crystal	space group	case	method	remark	result	experimental value
OsReO6	P4/mmm	-	r²SCAN	-	mass density 7.51 g cm⁻³; signed distance to the hull of all other phases (positive above) -22 meV per atom; cohesive energy of the solid 5.52 eV/atom; Fermi-level density of states 0.20 per eV per atom	-
SnNa2S3	Cc	-	r²SCAN	-	ΔEf -0.94 eV/atom	-
Au2CdO2	I4_1/amd	-	HSE	-	calculated min. direct gap 0.90 eV	-
Mn3Cs2S4	Ibam	-	GGA-PBE	-	ΔEf -0.95 eV/atom	-
Sn2SI2	C2/m	-	HSEsol	-	calculated energy band gap 1.88 eV	-
PbBa3Br8	Pm-3m	-	r2SCAN+rVV10	-	volume 36.2 Å³ per atom	-
Re2TaSi	Fm-3m	-	r²SCAN	-	volume 14.7 Å³ per atom	-
alpha-GaLiO2	R-3m	-	r²SCAN	-	mass density 5.13 g cm⁻³; signed distance to the hull of all other phases (positive above) 38 meV per atom; cohesive energy of the solid 4.70 eV/atom	GaLiO2 (orthorhombic, point group mm2, Pna21): density = 4.187 g/cm³ (single crystal)
TiCo2I7	C2/m	-	r2SCAN+U+rVV10	-	largest atomic magnetic moment 2.62 μ_B; saturation magnetization 0.00 T; energy by which FM order is favored over the best competing order -2 meV per magnetic atom	-
BeEuF4	I4_1/a	-	r2SCAN+U, with Eu²⁺ and U = 5 eV	-	electronic band gap from Hubbard-corrected r2SCAN with 4f states included 3.92 eV	-
Sb2(NH3)NHCl12	P1	-	r2SCAN+D3	-	volume 22.7 Å³ per atom	-
KAsO3	I4_132	-	r²SCAN	-	magnetic moment 0.00 Bohr magnetons per atom	-
YLiF4	P4/nbm	-	r2SCAN0	-	ΔEf -4.14 eV/atom	-
PdCs2I5	P4/mmm	-	r2SCAN+rVV10	-	magnetic moment 0.00 Bohr magnetons per atom	-
Li2BO	P-3m1	-	GGA-PBE	-	mass density 2.27 g cm⁻³; signed distance to the hull of all other phases (positive above) 309 meV per atom; cohesive energy of the solid 4.27 eV/atom	-
Be3Ni2Hf	P6/mmm	no spin	GGA-PBE	-	bulk modulus K 159 GPa	-
AgSrSb	P6_3/mmc	no spin	r²SCAN	-	bulk modulus K 47 GPa	-
CsFeF3	C2/c	-	r2SCAN+U	-	calculated energy band gap 3.35 eV	-
Bi2Si2O7	P2_1/m	-	r²SCAN	-	ΔEf -2.25 eV/atom	-
Cd3C2Se2I4	Pm	-	HSE	-	calculated min. direct gap 2.66 eV; mass density 3.62 g cm⁻³	-
Al5Tc2	C2/m	-	BEEF-vdW	-	magnetic moment 0.00 Bohr magnetons per atom	-
MnKAs	P4/nmm	-	r²SCAN	-	mass density 3.78 g cm⁻³; cohesive energy of the solid 3.01 eV/atom	-
LaTlF6	C2	-	r²SCAN	-	mass density 7.30 g cm⁻³; signed distance to the hull of all other phases (positive above) 31 meV per atom; cohesive energy of the solid 4.64 eV/atom	-
ordered InI0.5Cl0.5	Amm2	-	r²SCAN	-	mass density 4.75 g cm⁻³; signed distance to the hull of all other phases (positive above) 37 meV per atom; cohesive energy of the solid 2.56 eV/atom	-
orthorhombic SnCsBr3	-	-	HSE	-	calculated min. direct gap 2.76 eV	-
Tm2Sr3O6	R-3c	-	HSE	4f levels left out	calculated min. direct gap 5.23 eV	-
Pd2IBrCl2	Pc	-	r2SCAN+rVV10	-	mass density 5.36 g cm⁻³; cohesive energy of the solid 2.91 eV/atom	-
PbTl4O3	P3m1	-	HSE	-	calculated min. direct gap 1.17 eV; mass density 9.45 g cm⁻³	-
MnCa4S5	R-3m	-	r²SCAN	-	ΔEf -2.16 eV/atom	-
HfHgF6	P4_2/mcm	-	HSE	-	volume 14.2 Å³ per atom	-
Mn2Ca3Na5Se10	C2/m	-	r²SCAN	-	mass density 3.93 g cm⁻³; signed distance to the hull of all other phases (positive above) 82 meV per atom; cohesive energy of the solid 3.48 eV/atom; Fermi-level density of states 0.35 per eV per atom	-
NaLiMn3S4	Fmm2	-	r²SCAN	-	calculated energy band gap 2.07 eV	-